DFT results

| formula | space group | case | method | donor depth below E_c [eV] | acceptor level above the VBM [eV] | energy separation between the deepest defect level and the nearest band edge [eV] |
|---|---|---|---|---|---|---|
| Cd2Si2As3P | C2 | interstitial C | r²SCAN, against HSE06's band edges | 1.04 | 1.21 | 0.68 |